## elemental silicon, Nb on a lattice site
r2SCAN with HSE06 band edges results
Franck-Condon shift dFC for capture of a hole by a center of charge -1: 0.08 eV
mean energy of the phonons coupled to hole capture by a centre of charge -1: 36 meV
S (Huang–Rhys, lower bound) for h⁺ capture at q = -1: 2.3
crossing-point barrier for nonradiative multiphonon hole capture by the center in charge state -1: 1.16 eV
emission linewidth at room temperature for hole capture by the -1 charge state: 0.17 eV

## beta-Ga2O3 (C2/m), Ti on Ga's site next to a vacancy of O, on the Ga site with 6 O neighbours at a mean 2.00 Å and the O site with 3 Ga neighbours at a mean 1.87 Å, net spin 1 μB at charge +2 and 0 μB at charge +1, in a metastable form at charge +2
HISS results
remark: one charge is never the lowest (negative U); the pair isn't bound at some charges; such values missed their lab check
lattice relaxation energy in charge state +2, starting from the relaxed structure of charge state +1: 1.44 eV
Huang–Rhys factor on the q = +2 potential energy surface, starting from the q = +1 structure: 49
effective phonon energy at charge +2, +2/+1 configuration coordinate: 25 meV
lattice relaxation energy in charge state +1, starting from the relaxed structure of charge state +2: 1.56 eV
Huang–Rhys factor on the q = +1 potential energy surface, starting from the q = +2 structure: 45
effective phonon energy at charge +1, +2/+1 configuration coordinate: 31 meV

## 4H-SiC (P63mc), Cl on C's site next to vanadium (V, which isn't a vacancy) on Si's site, on the hexagonal site of C and the hexagonal site of Si, net spin 2 μB at charge 0 and 3 μB at charge -1, in a metastable form at charge 0
HSE06 hybrid DFT results
remark: the spin is unsure; depends on the cell's size; such values missed their lab check
lattice relaxation energy in charge state 0, starting from the relaxed structure of charge state -1: 0.48 eV
Huang–Rhys factor on the q = 0 potential energy surface, starting from the q = -1 structure: 8.2
effective phonon energy at charge 0, 0/-1 configuration coordinate: 52 meV
lattice relaxation energy in charge state -1, starting from the relaxed structure of charge state 0: 0.32 eV
Huang–Rhys factor on the q = -1 potential energy surface, starting from the q = 0 structure: 5.2
effective phonon energy at charge -1, 0/-1 configuration coordinate: 53 meV

## aluminium nitride, Cl replacing N, spin-polarized, total moment 0 μB at charge state 0 and 1 μB at charge state -1
r2SCAN meta-GGA results
remark: such values missed their lab check
lattice relaxation energy in charge state 0, starting from the relaxed structure of charge state -1: 0.76 eV
Huang–Rhys factor on the q = 0 potential energy surface, starting from the q = -1 structure: 14
effective phonon energy at charge 0, 0/-1 configuration coordinate: 46 meV
lattice relaxation energy in charge state -1, starting from the relaxed structure of charge state 0: 0.69 eV
Huang–Rhys factor on the q = -1 potential energy surface, starting from the q = 0 structure: 12
effective phonon energy at charge -1, 0/-1 configuration coordinate: 47 meV

## beta-Si3N4 (P63/m), Tc on Si's site, net spin 1 μB at charge 0 and 0 μB at charge -1
HSE06 hybrid DFT results
remark: such values missed their lab check
lattice relaxation energy in charge state 0, starting from the relaxed structure of charge state -1: 0.66 eV
Huang–Rhys factor on the q = 0 potential energy surface, starting from the q = -1 structure: 12
effective phonon energy at charge 0, 0/-1 configuration coordinate: 44 meV
lattice relaxation energy in charge state -1, starting from the relaxed structure of charge state 0: 0.68 eV
Huang–Rhys factor on the q = -1 potential energy surface, starting from the q = 0 structure: 12
effective phonon energy at charge -1, 0/-1 configuration coordinate: 45 meV

## zinc-blende GaAs (F-43m), N on As's site next to a vacancy of As, net spin 1 μB at charge 0 and 0 μB at charge -1, in a metastable form at charge 0
DD-r2SCAN results
remark: one charge is never the lowest (negative U); from an extrapolated curve; such values missed their lab check
lattice relaxation energy in charge state 0, starting from the relaxed structure of charge state -1: 0.58 eV

## monoclinic zirconium(IV) oxide (P2_1/c, #14), Ti replacing Zr, spin-polarized, total moment 1 μB at charge state -1 and 2 μB at charge state -2
HISS results
remark: such values missed their lab check
lattice relaxation energy in charge state -1, starting from the relaxed structure of charge state -2: 1.03 eV
Huang–Rhys factor on the q = -1 potential energy surface, starting from the q = -2 structure: 16
effective phonon energy at charge -1, -1/-2 configuration coordinate: 60 meV
lattice relaxation energy in charge state -2, starting from the relaxed structure of charge state -1: 0.94 eV
Huang–Rhys factor on the q = -2 potential energy surface, starting from the q = -1 structure: 15
effective phonon energy at charge -2, -1/-2 configuration coordinate: 55 meV

## ordered Hf0.5Zr0.5O2 (Pc, #7), defect pair of a missing O atom and a missing Zr atom, O site, 1 Hf + 2 Zr neighbours at a mean 2.11 Å, net moment 1 μB at charge -1 and 0 μB at charge -2
HISS results
remark: one charge is never the lowest (negative U); such values missed their lab check
lattice relaxation energy in charge state -1, starting from the relaxed structure of charge state -2: 1.51 eV
Huang–Rhys factor on the q = -1 potential energy surface, starting from the q = -2 structure: 45
effective phonon energy at charge -1, -1/-2 configuration coordinate: 29 meV
lattice relaxation energy in charge state -2, starting from the relaxed structure of charge state -1: 1.63 eV
Huang–Rhys factor on the q = -2 potential energy surface, starting from the q = -1 structure: 47
effective phonon energy at charge -2, -1/-2 configuration coordinate: 31 meV

## zircon-type ZrSiO4, Al replacing Si, spin-polarized, total moment 1 μB at charge state 0 and 0 μB at charge state -1
HSE06 hybrid DFT results
remark: the same atoms are lower as another defect; from an extrapolated curve; such values missed their lab check
lattice relaxation energy in charge state 0, starting from the relaxed structure of charge state -1: 1.07 eV
Huang–Rhys factor on the q = 0 potential energy surface, starting from the q = -1 structure: 25

## 2H-WSe2 (P63/mmc), Ti on W's site, net spin 1 μB at charge -1 and 0 μB at charge -2
HISS results
remark: an unsure charge correction; such values missed their lab check
lattice relaxation energy in charge state -1, starting from the relaxed structure of charge state -2: 0.06 eV
Huang–Rhys factor on the q = -1 potential energy surface, starting from the q = -2 structure: 3.7
effective phonon energy at charge -1, -1/-2 configuration coordinate: 17 meV
lattice relaxation energy in charge state -2, starting from the relaxed structure of charge state -1: 0.08 eV
Huang–Rhys factor on the q = -2 potential energy surface, starting from the q = -1 structure: 4.4
effective phonon energy at charge -2, -1/-2 configuration coordinate: 18 meV

## C (Fd-3m), B on C's site next to interstitial H, net spin 1 μB at charge -1 and 0 μB at charge -2
HISS results
remark: the pair isn't bound at some charges; such values missed their lab check
lattice relaxation energy in charge state -1, starting from the relaxed structure of charge state -2: 0.18 eV
Huang–Rhys factor on the q = -1 potential energy surface, starting from the q = -2 structure: 1.5
effective phonon energy at charge -1, -1/-2 configuration coordinate: 123 meV
lattice relaxation energy in charge state -2, starting from the relaxed structure of charge state -1: 0.20 eV
Huang–Rhys factor on the q = -2 potential energy surface, starting from the q = -1 structure: 1.8
effective phonon energy at charge -2, -1/-2 configuration coordinate: 113 meV

## gallium mononitride, defect pair of Be replacing Ga and Mg replacing Ga, spin-polarized, total moment 0 μB at charge state 0 and 1 μB at charge state -1
HSE06 hybrid DFT results
remark: one charge is never the lowest (negative U); the spin is unsure; from an extrapolated curve; such values missed their lab check
lattice relaxation energy in charge state 0, starting from the relaxed structure of charge state -1: 0.77 eV
lattice relaxation energy in charge state -1, starting from the relaxed structure of charge state 0: 3.43 eV

## rutile (titanium(IV) oxide), Y replacing Ti, spin-polarized, total moment 1 μB at charge state 0 and 0 μB at charge state -1
HISS results
remark: depends on the cell's size; from an extrapolated curve; such values missed their lab check
lattice relaxation energy in charge state 0, starting from the relaxed structure of charge state -1: 1.49 eV
Huang–Rhys factor on the q = 0 potential energy surface, starting from the q = -1 structure: 35

## monoclinic hafnium(IV) oxide (P2_1/c, #14), defect pair of Sn replacing Hf and Ta replacing Hf, net magnetization 0 μB (q = +1), 1 μB (q = 0), metastable geometry for q = 0
HISS results
remark: one charge is never the lowest (negative U); such values missed their lab check
lattice relaxation energy in charge state +1, starting from the relaxed structure of charge state 0: 0.99 eV
Huang–Rhys factor on the q = +1 potential energy surface, starting from the q = 0 structure: 19
effective phonon energy at charge +1, +1/0 configuration coordinate: 45 meV
lattice relaxation energy in charge state 0, starting from the relaxed structure of charge state +1: 0.98 eV
Huang–Rhys factor on the q = 0 potential energy surface, starting from the q = +1 structure: 19
effective phonon energy at charge 0, +1/0 configuration coordinate: 44 meV

## alpha-quartz SiO2 (P3221), C on Si's site next to a vacancy of O, net spin 1 μB at charge +1 and 0 μB at charge 0, in a metastable form at charge 0
r2SCAN meta-GGA results
remark: one charge is never the lowest (negative U); from an extrapolated curve; such values missed their lab check
lattice relaxation energy in charge state +1, starting from the relaxed structure of charge state 0: 3.09 eV

## A-lanthanum sesquioxide, Co replacing La, net magnetization 3 μB (q = -1), 2 μB (q = -2), metastable geometry for q = -2
DD-r2SCAN results
remark: it has rearranged away from the named sites; such values missed their lab check
lattice relaxation energy in charge state -1, starting from the relaxed structure of charge state -2: 1.73 eV